First-principles data

CuGaF₄ (R3̄m, No. 166); PBE; calculated Eg 0.00 eV